DFT results

crystal	case	method	strontium–oxygen distance (centre to ligand) [Å]	O–Sr–O interatomic angle [degrees]
gaseous Sr(O2CH)	name: (formato)strontium	ωB97X-D3(BJ)	2.434	54